With HISS, we obtain for ZnGa2SiAs4 (space group I-42m) (+2% biaxial strain in the (100) plane, other dimensions held) (remark: without LO-TO splitting) a maximum zone-center phonon frequency (no LO-TO splitting) of 391 cm^-1.
Calculations on CsLuSSe (space group #160) with PET-OMAD-S (machine-learned potential) (remark: without LO-TO splitting) yield a maximum zone-center phonon frequency (no LO-TO splitting) of 234 cm^-1.
With SevenNet-l3i5 (machine-learned potential), we obtain for RbKAgTiOF5 (space group #44) (remark: without LO-TO splitting) a maximum zone-center phonon frequency (no LO-TO splitting) of 868 cm^-1.
Calculations on Pb6S5Se (space group #12) with SevenNet-l3i5 (machine-learned potential) (remark: without LO-TO splitting) yield a maximum zone-center phonon frequency (no LO-TO splitting) of 212 cm^-1.
Calculations on Ba2H3Br (space group #164) (+4.5% shear strain between [11-20] and [1-100]) with DFT-PBEsol (remark: without LO-TO splitting) yield a maximum zone-center phonon frequency (no LO-TO splitting) of 913 cm^-1.
With DFT-r2SCAN, we obtain for Ga2NAs (space group P-4m2) (+1.5% shear strain between [110] and [001]) (remark: without LO-TO splitting) a maximum zone-center phonon frequency (no LO-TO splitting) of 520 cm^-1.
With DFT-r2SCAN, we obtain for SrSc2O4 (space group #40) (-0.5% biaxial strain in the (010) plane) (remark: without LO-TO splitting) a maximum zone-center phonon frequency (no LO-TO splitting) of 739 cm^-1.
With DFT-HSE06, we obtain for SrAg2Ga (space group R-3m) (-1.6% uniaxial strain along [1-100]) (remark: without LO-TO splitting) a maximum zone-center phonon frequency (no LO-TO splitting) of 177 cm^-1.